DFT results

In3GaSe2S2 [R3m, no. 160], at 4.5 GPa | r²SCAN+D3(BJ) | computed minimum direct energy gap: 1.238 eV